DFT results

r2SCAN with the gap of HSE06, with independent particles predicts that ZnInAsSe (Pmn21) has a largest principal refractive index in the long-wavelength limit of 2.95 and a Wemple–DiDomenico oscillator energy of 3.4 eV.

r2SCAN+rVV10 with the gap of HSE06, with independent particles gives NaTaN2 (Fd-3m) a largest principal refractive index in the long-wavelength limit of 3.06 and a Wemple–DiDomenico oscillator energy of 3.3 eV.